At the rev-vdW-DF2 level, orthorhombic Ag5CuSn2 [Pmm2] shows a density of states within about 0.2 eV of the Fermi level of 0.292 states/eV per atom.